Simulation summary

WSnS2Se2 in P-6m2, Pb substituting for Sn, 1 in 4 / BEEF-vdW / D(E) averaged from about 0.4 eV below to about 0.4 eV above EF: 0.362 states/eV per atom
CsCl-type RhIn in Pm-3m, Sn substituting for Rh, 1 in 16 / DFT (r2SCAN) / D(E) averaged from about 0.4 eV below to about 0.4 eV above EF: 0.497 states/eV per atom
Hf2RuGe2 in P4/mbm, neutral Hf vacancy, 30-atom cell / mBEEF / D(E) averaged from about 0.4 eV below to about 0.4 eV above EF: 0.468 states/eV per atom
Pb2Ru in #123 / r2SCAN+SOC / D(E) averaged from about 0.4 eV below to about 0.4 eV above EF: 0.932 states/eV per atom
CsCl-type RuSi in #221 / optB88-vdW / D(E) averaged from about 0.4 eV below to about 0.4 eV above EF: 0.159 states/eV per atom
NiRh2O4 in I41/amd, Br substituting for O, 1 in 16 / hybrid DFT (HSE06) / D(E) averaged from about 0.4 eV below to about 0.4 eV above EF: 0.000 states/eV per atom / total magnetization of the cell: 7 μB / largest on-site spin moment: 1.715 μB
Nb2TaCN2 in #156, neutral niobium monovacancy (site 1 of 4), 48-atom supercell / r2SCAN-L / D(E) averaged from about 0.4 eV below to about 0.4 eV above EF: 0.318 states/eV per atom
Co3Si in #194, silver substitutional on cobalt, 1 of 18 replaced / DFT (r2SCAN) / D(E) averaged from about 0.4 eV below to about 0.4 eV above EF: 1.096 states/eV per atom
NiZrMg14 in #187, neutral magnesium monovacancy (next to 10 Mg and 2 Zr), 32-atom supercell / DFT (r2SCAN) / D(E) averaged from about 0.4 eV below to about 0.4 eV above EF: 0.497 states/eV per atom
Sc6NiZn5 in Cmmm / hybrid DFT (HSE06) / D(E) averaged from about 0.4 eV below to about 0.4 eV above EF: 0.505 states/eV per atom
Ga6In2N7Sb in #6, oxygen substitutional on nitrogen (site 5 of 7), 1 of 14 replaced / hybrid DFT (HSE06) / D(E) averaged from about 0.4 eV below to about 0.4 eV above EF: 0.072 states/eV per atom
MoWNbS6 in #156 / GFN1-xTB (tight binding) / D(E) averaged from about 0.4 eV below to about 0.4 eV above EF: 0.326 states/eV per atom